crystal  space group  method  position of the main maximum of −Im(1/ε) in TD-DFT [eV]
Cs2LiAlCl6  Fm-3m  time-dependent LDA  22.2
Li2SiCl6  P-31m, #162  time-dependent LDA  22.1
Ir3Pt2Be3  P4/mmm  time-dependent r²SCAN  29.5
Li3AlCl6  R3, #146  time-dependent LDA  20.6
MgAl2SiP4  I-4  time-dependent LDA  16.6
VMo11  Immm  time-dependent LDA  24.6
cubic Laves phase TaBe2  -  time-dependent LDA  21.0
AcHS  P4/nmm  time-dependent LDA  25.4
MoTc3Al2B4  Amm2  time-dependent LDA  24.4
VOs3Rh2  P-62m, #189  time-dependent LDA  30.4
Mo2B  Cmcm  time-dependent LDA  25.7
Na3SrPd  Cmcm  time-dependent LDA  6
EuWB4  Cmmm  time-dependent LDA  21.4
NbFeB  P-62m, #189  time-dependent LDA  23.9
Li2SiS3  Imm2, #44  time-dependent r²SCAN  18.7
MoBe4C3  R-3m, #166  time-dependent LDA  25.0